Simulation summary

PBE run on ordered Mg₀.₁₂₅Cd₀.₃₇₅Zn₀.₅O (space group Pm, #6) finished: direction-averaged hole mass mh (harmonic mean) = 0.350 m_e
PBE run on ScCu₂GaO₄ (space group P3̄m1, #164) (remark: doubtful) finished: direction-averaged hole mass mh (harmonic mean) = 1.337 m_e
rSCAN run on Al₆PAs₅ (space group Pm, #6) finished: direction-averaged hole mass mh (harmonic mean) = 0.279 m_e
rev-vdW-DF2 run on beta-P₄S₅, +0.75% [001] uniaxial strain (remark: doubtful) finished: direction-averaged hole mass mh (harmonic mean) = 1.621 m_e
rev-vdW-DF2 run on ScBN₂ (space group P3m1, #156) finished: direction-averaged hole mass mh (harmonic mean) = 1.140 m_e
PBE run on Pb₃HgSe₄ (space group R3̄m, #166) finished: direction-averaged hole mass mh (harmonic mean) = 0.599 m_e
rSCAN run on ordered Sn₀.₂₅Ge₀.₇₅S (space group Pm, #6) finished: direction-averaged hole mass mh (harmonic mean) = 0.452 m_e
PBEsol run on ordered Sn₀.₅Ge₀.₅S₀.₅Se₀.₅ (space group Pm, #6), -1% equibiaxial strain in (001) finished: direction-averaged hole mass mh (harmonic mean) = 0.423 m_e
PBE+D3(BJ) run on LiYPCl (space group R3m, #160) finished: direction-averaged hole mass mh (harmonic mean) = 1.599 m_e
PBEsol run on B1 LiCl, -1% equibiaxial strain in (001) (remark: doubtful) finished: direction-averaged hole mass mh (harmonic mean) = 1.077 m_e
LDA run on Ge₄N₄OS (space group Cm, #8), -1% [010] uniaxial strain finished: direction-averaged hole mass mh (harmonic mean) = 2.277 m_e, energy difference ΔE with respect to the unstrained lattice = 0.851 meV atom⁻¹, σ (uniaxial, tension positive) = -1.684 GPa
WC run on rhombohedral BaTiO3 (space group R3m), +3% biaxial strain in the (0001) plane, other dimensions held (remark: doubtful: the result may have an error that comes from the set-up or the analysis) finished: direction-averaged hole mass mh (harmonic mean) = 1.360 m_e